formula	space group	functional	remark	alloy formation enthalpy from the Pmmm parent compounds Ti₂TaNbB₈ and Hf₂TaNbB₈ [meV atom⁻¹]
ordered Hf₀.₅Ti₀.₅Ta₀.₅Nb₀.₅B₄	Pmmm	revTPSS	doubtful: it includes the strain energy of another functional's geometry	8.710